| formula | space group | functional | volume per atom [Å3/atom] |
|---|---|---|---|
| orthorhombic Pd-Al compound Pd<sub>2</sub>Al | #62 | revTPSS | 14 |